Si(111) with a full layer of Cl, one on each top Si atom, etch step (*Si)SiCl3 → *SiCl + SiCl2(g) (SiCl2 leaving; once the site has reacted with 2 HCl), 1.15 nm² slab cell by RPBE//r2SCAN+rVV10 (remark: r2SCAN+rVV10 missed its lab check on desorption; includes the strain of a crowded layer) => overall reaction energy to the desorbed products -1.26 eV, E_des(product) -0.17 eV
a-TiO2 (4.1 OH/nm²), reaction Ru(tmm)(CO)3 → Ru(tmm)(CO)2* + CO (Ru(tmm)(CO)3 = tricarbonyl(trimethylenemethane)ruthenium) at a full inhibitor layer of trimethoxy(propyl)silane (bound by Si(nPr)(OMe)3 + H* → SiC5H13O2* + CH4O; 2.0 per nm²), less one molecule per cell,, in-plane cell area 1.46 nm² by r2SCAN+rVV10 (remark: not checked against measurements; one patch of a glass that a learned potential made) => reaction energy with the products still adsorbed, referenced to the separated reactants 0.81 eV, energy of the separated products relative to the separated reactants 1.09 eV